Calculated properties

reaction Ni(Me-amd)2* + H* → Ni(Me-amd)* + HMe-amd* on Ni-terminated δ-Ni2Si(100) (axes b < a < c), HMe-amd: N,N'-dimethylacetamidine, Me-amd: N,N'-dimethylacetamidinate; harmonic transition-state theory on optB88-vdW//rev-vdW-DF2 (remark: the same calculation in rev-vdW-DF2 missed its lab check on barriers; the saddle is only one stage's, and another may be higher; the barrier may be far too high, as the path may not begin at the reactant's lowest pose; DFT didn't follow the whole path); common logarithm of the rate constant of the forward reaction in s⁻¹ per site, at 200 °C and unit coverages: 4.1; common logarithm of the rate constant of the forward reaction in s⁻¹ per site, at 300 °C and unit coverages: 5.7; common logarithm of the rate constant of the forward reaction in s⁻¹ per site, at 400 °C and unit coverages: 6.8; log10(k_rev/s⁻¹) at 300 °C, per site at unit coverages: 4.1
otherwise clean Ge(001)-2×1 in which one As atom replaces the first atom's dimer partner, reaction H* + H* → H2(g) (recombinative desorption) at neighbouring atoms of two dimers in one row (Ge-H and Ge-H), lateral cell area of 2.56 nm²; RPBE//r2SCAN+rVV10 (remark: r2SCAN+rVV10 missed its lab check on barriers); barrier height: 1.38 eV; backward barrier from the adsorbed products: 0.59 eV
second transition state in the aqueous cleavage of the Si-H bond of Si(OSiH3)3-H (a cluster model of silicon's native oxide) by H2F3⁻, 3 further explicit waters, etchant at 1 mol/L, associative path; at this point: Si-F forms and H transfer; B3LYP-D4/C-PCM; silicon–hydrogen separation along the bond to the leaving group: 1.491 Å; absolute value of the imaginary frequency: 101 cm⁻¹; internuclear distance of the nascent Si–F bond: 2.358 Å; angle between the forming bond and the leaving-group bond: 78 degrees
monoclinic HfO2 in P2_1/c, no. 14, Hf_i center, charge +2, atom: Hf with 7 O at 2.11 to 2.47 Å and 2 Hf at 2.55 to 2.78 Å, part of the defect; r2SCAN ΔSCF (remark: such values missed their lab check, which had only other elements; the frozen core may make Hf's shifts 10 to 20% too large); change in hafnium 4f binding energy from its perfect-crystal value: -1.46 eV; Hf 4f initial-state CLS vs. defect-free bulk: -0.84 eV; final-state term of the Hf 4f CLS (referenced to the defect-free bulk): -0.62 eV
hydroxylated monoclinic ZrO2(-111), with 4.5 bridging OH per nm², reaction O-H* + O-Hf(NEtMe)3* → (O)2Hf(NEtMe)2* + HNEtMe (later ligand exchange; following O-H* + Hf(NEtMe)4 → O-Hf(NEtMe)3* + HNEtMe; the grafted Hf is bonded to two O of the surface), 1.33 nm² cell; HSE06-D3(BJ)//r2SCAN+rVV10 (remark: r2SCAN+rVV10 missed its lab check on barriers; other bonds change too); overall activation energy, largest rise from any state to a later one, with desorption included: 1.49 eV
two-atom system of uncharged Pt and Pb in free space, Φ = V/VC, with VC the bare-nucleus Coulomb repulsion, lowest electronic state found; scalar-relativistic r2SCAN (remark: not checked against measurements; lacks spin-orbit coupling, which matters here); screening function at an interatomic distance of 1.2 Å: 0.00208; screening function at an interatomic distance of 1.3 Å: 0.00146; screening function at an interatomic distance of 1.4 Å: 0.00101; screening function at an interatomic distance of 1.5 Å: 0.000685; screening function at an interatomic distance of 1.6 Å: 0.000438; screening function at an interatomic distance of 1.8 Å: 0.000135
m-Hf0.5Zr0.5O2 (space group P21/c) with substitutional Gd at 3.12% and Ga at 3.12% of cation sites plus charge-compensating vacancies at 1.56% of O sites, fully relaxed, single Hf15Zr15GdGaO63 SQS; r²SCAN; mean strain-clamped static permittivity, electronic plus ionic: 19.0; smallest principal component of the clamped static dielectric tensor: 16.3; intermediate principal static κ at fixed strain: 19.7; largest eigenvalue of the static dielectric tensor at fixed strain: 20.9
one Bi atom on free-standing monolayer 1H-WS2 with two S vacancies, one in each face and as close as they can be, where it lands, in a periodic sheet of 79 atoms; r2SCAN+rVV10; HOMO energy referenced to vacuum at the atom-bearing face: -5.47 eV; energy of the lowest unoccupied state referenced to the atom-side vacuum level: -5.09 eV
CsHg2 intermetallic in Imma, no. 74, structure optimized with r2SCAN, axes chosen so that c > b > a; r2SCAN+SOC + Boltzmann transport with a constant mean free path (remark: not checked against measurements); Δρ⊥/ρ0 (orbital, averaged over three axes, Bλ = 100 T·nm): 1.9 %; Δρ⊥/ρ0 (orbital, averaged over three axes, Bλ = 1000 T·nm): 49 %; longitudinal orbital MR ratio [ρ(B) − ρ(0)]/ρ(0) at Bℓ = 100 T nm, three-axis mean: 1.1 %; longitudinal orbital MR ratio [ρ(B) − ρ(0)]/ρ(0) at Bℓ = 1000 T nm, three-axis mean: 24 %
CoSi (cobalt silicide) in P2_13, no. 198, (301) surface, outer planes as cut: Si/Si/Si2/Co at depths of 0.0/0.1/0.3/0.6 Å; optB88-vdW//rev-vdW-DF2 (remark: not checked against measurements); E_surf (at mid-range chemical potentials): 2.08 J/m^2
clean Si(100)-p(2×2) with buckled dimers, reaction SiMe3Cl → SiMe3* + Cl* (dissociative adsorption), lateral cell area of 1.18 nm²; r2SCAN+rVV10; zero-point energy correction to the activation energy from the adsorbed state: 0.01 eV; zero-point correction to ETS, with the separated reactants as the zero of energy: 0.03 eV; ZPE correction to the adsorption energy of the unreacted adsorbed state: 0.02 eV; ΔZPE of reaction (separated reactants → product): 0.04 eV
intermediate in the aqueous cleavage of the Si-N bond of Si(NHSiH3)3-NH2 (a cluster model of silicon nitride) by H2O2 (keeping its O-O bond), 3 further explicit waters, etchant at 1 mol/L, associative path; at this point: adduct; ωB97M-V/SMD//B3LYP-D4; Wiberg index of the scissile Si–N bond to the leaving group: 0.43; IAO-derived charge of the silicon center: 1.69 e; IAO charge on the leaving N: -0.77 e; Wiberg index of the Si–O bond just formed: 0.49
the second transition state in the aqueous oxidation of the Si-Si bond of SiH2F-SiH3 (a cluster model of silicon) by H2O2, 3 further explicit waters, etchant at 1 mol/L, multistep oxidation; at this point: 2 Si-O bonds form, Si-Si breaks, O-O breaks and 2 H transfers; B3LYP-D4/C-PCM; distance between the central Si and the leaving Si: 2.455 Å; absolute value of the imaginary frequency: 537 cm⁻¹; internuclear distance of the nascent Si–O bond: 2.940 Å; angle between the forming bond and the leaving-group bond: 101 degrees
the gas-phase oxidative addition Ir(C2H4)Cp + H2O → IrH(C2H4)Cp(OH); CCSD(T)//ωB97X-D3(BJ) (remark: the same calculation in ωB97M-V missed its lab check on transition metals' reaction enthalpies); ΔH_rxn at 298 K: -83.4 kJ mol⁻¹
bare (0001) face of ruthenium, (cyclopentadienyl)tris(dimethylamido)hafnium adsorbed on a full inhibitor layer of isopropanol (bound by iPrOH → C3H7O* + ½ H2; 3.8 per nm²), 1.57 nm² supercell, gas pressure 10 Pa; transition-state theory on rev-vdW-DF2//r2SCAN+rVV10 (remark: not checked against measurements; with estimated vibrations); log10 of the equilibrium fractional coverage of the molecular (non-dissociated) precursor state at 250 °C, ignoring its reactions: -10.9
RuAl intermetallic in Pm-3m, no. 221, Mo substituting for Al at the (112) antiphase boundary, fault vector 1/2[11-1], slid laterally off the ideal configuration; r²SCAN (remark: not checked against measurements; may be too low, as whole planes slid); segregation energy at the site closest to the fault plane (negative = bound): 0.089 eV